Compound & Space group & Functional & Remark & Result & measured \\
\hline
CrSb3O6 & R3m & r2SCAN+U & - & largest atomic magnetic moment 2.33 μ_B; saturation magnetization 0.00 T; E(lowest non-FM order) − E(FM) -1 meV per magnetic atom & - \\
monoclinic F$_{4}$MoNa & P2$_{1}$/c, No. 14 & r2SCAN meta-GGA & - & largest atomic magnetic moment 1.62 μ_B; saturation magnetization 0.00 T; E(lowest non-FM order) − E(FM) -11 meV per magnetic atom & - \\
Pb4MnO5 & P21/m & r2SCAN+U & - & largest atomic magnetic moment 4.11 μ_B; saturation magnetization 0.00 T; E(lowest non-FM order) − E(FM) -43.9 meV per magnetic atom & - \\
cubic Cl$_{6}$MnRb$_{2}$ & Fm$\bar{3}$m, No. 225 & r2SCAN+U+rVV10 & - & largest atomic magnetic moment 3.16 μ_B; saturation magnetization 0.00 T; E(lowest non-FM order) − E(FM) -3 meV per magnetic atom & - \\
cubic Cl$_{6}$Cs$_{2}$HgMn & Fm$\bar{3}$m, No. 225 & r2SCAN+U & - & largest atomic magnetic moment 4.47 μ_B; saturation magnetization 0.00 T; E(lowest non-FM order) − E(FM) -20 meV per magnetic atom & - \\
KCrTi2O6 & C2/m & r2SCAN+U & - & largest atomic magnetic moment 2.38 μ_B; saturation magnetization 0.00 T; E(lowest non-FM order) − E(FM) -3.2 meV per magnetic atom & - \\
monoclinic AsCu$_{2}$Eu$_{2}$Si & Pc, No. 7 & r2SCAN meta-GGA & - & largest atomic magnetic moment 6.72 μ_B; saturation magnetization 1.27 T; magnitude of the spin polarization at the Fermi level 58 %; E(lowest non-FM order) − E(FM) 2 meV per magnetic atom & - \\
rhombohedral Eu$_{3}$Pd$_{2}$ & R$\bar{3}$, No. 148 & r2SCAN meta-GGA & - & largest atomic magnetic moment 6.86 μ_B; saturation magnetization 1.83 T; magnitude of the spin polarization at the Fermi level 36 %; E(lowest non-FM order) − E(FM) 9 meV per magnetic atom & - \\
tetragonal CoF$_{6}$Ni$_{2}$ & P4$_{2}$/mnm, No. 136 & r2SCAN+U & - & largest atomic magnetic moment 2.64 μ_B; saturation magnetization 0.00 T; E(lowest non-FM order) − E(FM) -17 meV per magnetic atom & - \\
YFeN2 & I-42d & r2SCAN+rVV10 & - & largest atomic magnetic moment 3.28 μ_B; saturation magnetization 0.00 T; E(lowest non-FM order) − E(FM) -374 meV per magnetic atom & - \\
PrFeO3 & Pnma & r2SCAN+U & 4f moments left out & largest atomic magnetic moment 3.93 μ_B; saturation magnetization 0.00 T; E(lowest non-FM order) − E(FM) -234 meV per magnetic atom & saturation magnetisation = 0.00716 T (orthoferrite (perovskite), 298 K, weak net moment of canted antiferromagnet) \\
hexagonal Cl$_{6}$MoNaRb$_{2}$ & P$\bar{6}$m2, No. 187 & r2SCAN meta-GGA & - & largest atomic magnetic moment 1.70 μ_B; saturation magnetization 0.00 T; E(lowest non-FM order) − E(FM) -156 meV per magnetic atom & - \\
monoclinic BCrO$_{5}$Te & P2$_{1}$/m, No. 11 & r2SCAN+U & - & largest atomic magnetic moment 2.42 μ_B; saturation magnetization 0.00 T; E(lowest non-FM order) − E(FM) -1 meV per magnetic atom & - \\
cubic FeMnRhSi & F$\bar{4}$3m, No. 216 & r2SCAN meta-GGA & - & largest atomic magnetic moment 3.37 μ_B; saturation magnetization 0.00 T; magnitude of the spin polarization at the Fermi level 0.0 %; E(lowest non-FM order) − E(FM) -23 meV per magnetic atom & - \\
cubic Co$_{2}$O$_{6}$Rb & Fd$\bar{3}$m, No. 227 & r2SCAN meta-GGA & - & largest atomic magnetic moment 1.00 μ_B; saturation magnetization 0.54 T; magnitude of the spin polarization at the Fermi level 100 %; E(lowest non-FM order) − E(FM) 105 meV per magnetic atom & - \\
tetragonal Cl$_{4}$CuK$_{2}$ & I4/mmm, No. 139 & r2SCAN meta-GGA & - & largest atomic magnetic moment 0.55 μ_B; saturation magnetization 0.00 T; E(lowest non-FM order) − E(FM) -10 meV per magnetic atom & - \\
orthorhombic AgNiO$_{5}$Sr$_{3}$ & Imm2, No. 44 & r2SCAN meta-GGA & - & largest atomic magnetic moment 1.38 μ_B; saturation magnetization 0.00 T; E(lowest non-FM order) − E(FM) -41 meV per magnetic atom & - \\
monoclinic Na$_{2}$O$_{6}$TeV & P2$_{1}$/c, No. 14 & r2SCAN meta-GGA & - & largest atomic magnetic moment 0.79 μ_B; saturation magnetization 0.11 T; E(lowest non-FM order) − E(FM) 5 meV per magnetic atom & - \\
orthorhombic O$_{3}$RhSr & Imma, No. 74 & r2SCAN meta-GGA & - & largest atomic magnetic moment 0.51 μ_B; saturation magnetization 0.19 T; magnitude of the spin polarization at the Fermi level 100 %; E(lowest non-FM order) − E(FM) 28 meV per magnetic atom & - \\
monoclinic Fe$_{9}$Ge$_{3}$O$_{16}$ & C2, No. 5 & r2SCAN meta-GGA & - & largest atomic magnetic moment 3.55 μ_B; saturation magnetization 1.11 T; magnitude of the spin polarization at the Fermi level 100 %; E(lowest non-FM order) − E(FM) -72.5 meV per magnetic atom & - \\
orthorhombic Br$_{5}$KMnRb & Pmmm, No. 47 & r2SCAN+U & - & largest atomic magnetic moment 4.00 μ_B; saturation magnetization 0.00 T; E(lowest non-FM order) − E(FM) -1 meV per magnetic atom & - \\
tetragonal Al$_{5}$Fe$_{11}$W$_{4}$ & I4/m, No. 87 & r2SCAN meta-GGA & - & largest atomic magnetic moment 2.90 μ_B; saturation magnetization 0.00 T; magnitude of the spin polarization at the Fermi level 0.0 % & - \\
monoclinic F$_{5}$Mo & C2/m, No. 12 & r2SCAN+U & - & largest atomic magnetic moment 0.49 μ_B; saturation magnetization 0.00 T; E(lowest non-FM order) − E(FM) -16 meV per magnetic atom & - \\
tetragonal GdP$_{2}$Pd$_{2}$ & I4/mmm, No. 139 & r2SCAN meta-GGA & - & largest atomic magnetic moment 7.05 μ_B; saturation magnetization 0.00 T; magnitude of the spin polarization at the Fermi level 0.0 %; E(lowest non-FM order) − E(FM) -5 meV per magnetic atom & - \\